| compound | symmetry | functional | magnetic moment [μB/atom] |
|---|---|---|---|
| Cu2AuSn | Pmmn | PBEsol | 0.00 |